First-principles data

At the r2SCAN level, monoclinic lithium chromium diphosphate (LiCrP2O7) [P21, #4] shows an energy of the first peak relative to the first inflection point of 4.5 eV.

When RuSbTe (P21/c) is measured, the band gap is 0.5 eV. At the HSE06 level, arsenopyrite-type RuSbTe [P21/c] shows a calculated direct band gap of 1.27 eV and a calculated band gap in the presence of spin-orbit coupling of 1.06 eV.

According to PET-MAD, anharmonic (SCPH), static frequency at 300 K, on a structure that the potential relaxed and DFT didn't, tetragonal Sc4Mg3Cu [P4/mmm, #123] (temperature: 300) has a lowest static optical phonon frequency at Γ (SCPH, ML potential, 300 K) of 67 cm⁻¹.

At the HSE06 level, Ba2ZnWO6 [Fm-3m] shows a calculated E_gap of 4.51 eV.

According to r2SCAN, rhombohedral Sc3AlO6 (11-23) [R-3, #148] has a surface formation energy of 1.54 J m-2.

According to r2SCAN, Lu4HfN4 [I4/m] has an average volume per atom of 14.4 Å^3/atom.

At the HSE06 level, rhombohedral LiTaTeO6 [R3, #146] shows a calculated direct band gap of 4.68 eV and a calculated band gap in the presence of spin-orbit coupling of 4.35 eV.

According to Boltzmann equation in r²SCAN, monoclinic Y2O2(O2) [C2/m, #12] has a wave-like tunneling fraction of the lattice thermal conductivity at room temperature calculated with r2SCAN of 1.12 %, a lattice thermal conductivity anisotropy ratio κ_max/κ_min at room temperature (BTE, r2SCAN) of 1.21, a lowest principal lattice thermal conductivity at room temperature from the phonon Boltzmann equation with r2SCAN force constants of 15.47 W/mK, a r2SCAN average phonon linewidth-to-frequency ratio at room temperature of 1.2 % and a r2SCAN BTE lattice thermal conductivity at room temperature, averaged over x, y and z of 17.48 W/mK.

According to the bands' velocities (r²SCAN, with PBEsol's spin-orbit correction), tetragonal BaAgInSn2 [I4mm, #107] has a r2SCAN plasma energy including any spin-orbit correction of 5.12 eV.

At the r2SCAN level, orthorhombic Mg6Ir (100) [Cmcm, #63] shows a surface formation energy of 0.85 J m-2.

At the optB86b-vdW level, rhombohedral LiSb2Te4 [R-3m, #166] shows an average volume per atom of 29.6 Å^3/atom.

According to HSE06, monoclinic CaSnGeO5 [C2/c, #15] has a calculated E_gap of 4.52 eV.

At the r2SCAN level, Ca(N3)2 [Fddd] shows a BTE-calculated LTC along the a axis at room temperature using r2SCAN of 2.75 W/mK, a b-axis κl at room temperature obtained by solving the BTE with the r²SCAN functional of 2.87 W/mK, a c-axis phonon thermal conductivity κph at room temperature (Boltzmann transport equation, r²SCAN meta-GGA) of 1.77 W/mK, a κ-weighted median phonon MFP (r2SCAN, BTE, 300 K) of 5.9 nm, a κL (avg., isotopically pure, 300 K, r2SCAN-BTE) of 2.46 W/mK and a four-phonon (4ph) share of scattering among the phonons responsible for heat transport at room temperature from the Peierls–Boltzmann equation in r2SCAN of 32.0 %.

At the r2SCAN level, orthorhombic Hf4N [Cmce, #64] shows a second-highest principal plasma energy divided by the highest of 0.86, a solar absorptance αs (flat surface) of 47 %, a visible light transmittance of a film 10 nm thick of 23 %, a quasi-static Q_LSPR (−ε1/ε2) at 633 nm of 0.00, a R at 633 nm of 53 % and a 633 nm reflectivity contrast between light polarizations of 6 points.

At the r2SCAN level, cubic MgNbFe4 [F-43m, #216] shows a red-green coordinate a* minus yellow-blue coordinate b* of -3.5.

According to r²SCAN+U, ZnFeGe2O6 [C2/c] has a maximum local magnetic moment of 3.48 μB, a magnetization of 0.00 T and an energy change from FM to the most stable non-FM ordering of -2 meV per magnetic atom.

At the r2SCAN level, monoclinic Na2AuZn [C2/m, #12] shows a formation energy from the elements of -0.23 eV/atom.

According to r²SCAN+rVV10, γ-BaAlF5 [P21] has a formation energy from the elements of -4.12 eV/atom.

At the HSE06 level, Cr2Ta2O11 [R-3m] shows a calculated E_gap of 3.15 eV.

At the r2SCAN level, the (310) surface of ε-Ti2N [P42/mnm] shows an E_vac − EF of 4.07 eV.

According to r2SCAN, monoclinic Sc3Se2S2 [C2/m, #12] has a room-temperature resistivity of 32.8 μΩ·cm.

At the r2SCAN level, orthorhombic Pb3O2Se [Cmcm, #63] shows a magnetic moment per atom of 0.00 μB per atom.

According to HSE06, tetragonal CaGa2GeN4 [I-42m, #121] has a calculated direct band gap of 2.95 eV, a calculated band gap in the presence of spin-orbit coupling of 2.88 eV, a density of 5.14 g/cm³ and an energy above the convex hull of competing phases of 120 meV atom⁻¹.

At the r2SCAN level, monoclinic Zn2Sn2AsP3 [C2, #5] shows a shear modulus of 42 GPa and an E of 104 GPa.